With GGA-PBEsol, we obtain for GaAl$_{4}$AsSb$_{4}$ (100) (Imm2) (8.6 Å thick film) a calculated bandgap energy of 0.73 eV.
With HSE, we obtain for RhPt$_{5}$ (100) (Cmmm) (5.8 Å thick film) a calculated bandgap energy of 0.00 eV.
With HISS, we obtain for Mg$_{3}$RhGa$_{2}$ (010) (Immm) (8.8 Å thick film) a calculated bandgap energy of 0.00 eV.
With GGA-PBEsol, we obtain for MgCd$_{2}$Se$_{3}$ (010) (Imm2) (6.4 Å thick film) a calculated bandgap energy of 1.87 eV.
With GGA-PBEsol, we obtain for V$_{2}$WCr$_{3}$ (Cmmm) a calculated bandgap energy of 0.00 eV.
Calculations on Pt$_{4}$Se$_{5}$STe$_{2}$ (P1) with rVV10 yield a calculated bandgap energy of 0.00 eV.
Calculations on the (110) surface of NiAlS2 (I-42d) (5.5 Å film) with mBEEF yield a calculated bandgap energy of 0.21 eV.
With HSE, we obtain for Pt$_{3}$Si (I4/mcm) a calculated bandgap energy of 0.00 eV.
With r²SCAN, we obtain for Ni$_{4}$GeSi (100) (Pmn2$_{1}$) (5.6 Å thick film) a calculated bandgap energy of 0.00 eV.
With DFT-LDA, we obtain for MnRu$_{5}$Al$_{4}$ (110) (P4/mmm) (4.2 Å thick film) a calculated bandgap energy of 0.00 eV.
Calculations on the (001) surface of TiTa2Nb6 (C2/m) (20.1 Å film) with HSE yield a calculated bandgap energy of 0.00 eV.
Calculations on a (100)-cut slab of TiTaSi (film thickness ~11 Å, plane indexed on the ordered lattice, Hf replacing the outermost Ti atoms) with HSE yield a calculated bandgap energy of 0.00 eV.